Computed values

crystal	symmetry	system	functional	remark	result
In2WN4	P3_1	-	r²SCAN	-	calculated least direct gap 2.22 eV
TbInZrS5	Pnma	non-spin-polarized	r2SCAN+rVV10	-	density 5.50 g/cm³
RuWO4	P2_12_12	-	r2SCAN+U	-	net moment 0.0 μB per atom
Ca2TiReO6	P21/c	(111) surface	r²SCAN	may be polar	surface energy 1.6 J/m²
Ti2MoFe6	R-3m	-	GGA-PBEsol	-	density 8.18 g/cm³; energy above competing phases 15 meV/atom; states at Fermi level 1.23 per eV per atom
LaBiO2	P-3	-	r2SCAN+rVV10	-	density 7.59 g/cm³; energy above competing phases 111 meV/atom; cohesive energy 5.64 eV/atom; states at Fermi level 0.01 per eV per atom
InNbRuS5	R3m	-	r2SCAN+rVV10	-	volume 20 Å³ per atom
MgMoF8	P-1	-	r2SCAN+rVV10	-	calculated least direct gap 3.90 eV
Fe2TiO5	Pm	-	r2SCAN+U	-	gain of the lowest order found, collinear or not, over the try's own 17.0 meV per magnetic atom; gain of a non-collinear order with the crystal held 14.6 meV per magnetic atom; angle between the nearest spins that lie on no one line 90 °; gain of a non-collinear order over the lowest collinear one 17.0 meV per magnetic atom; gain of a non-coplanar order over the lowest flat or collinear one 0.0 meV per magnetic atom; lead of the lowest order, collinear or not, over parallel spins 227 meV per magnetic atom
Hf2Ti3N4(10-13)	P-3m1	-	r²SCAN	-	surface energy 1.7 J/m²
Mg2O(CN2)	P-4m2	-	r2SCAN+rVV10	-	density 2.25 g/cm³; cohesive energy 5.34 eV/atom
MnCoB(100)	Fmmm	-	r²SCAN	-	surface energy 2.5 J/m²
U2Ir3Ga	Pbcm	-	r²SCAN	-	volume 18 Å³ per atom
Ti3CoOs	I4mm	-	GGA-PBEsol	-	calculated band gap 0.0 eV
Pt2Al3Si	P4/nmm	(101) surface	r²SCAN	-	surface energy 1.4 J/m²
V6InSb	Pm-3	-	r²SCAN	-	shear modulus 73 GPa; Young's modulus 180 GPa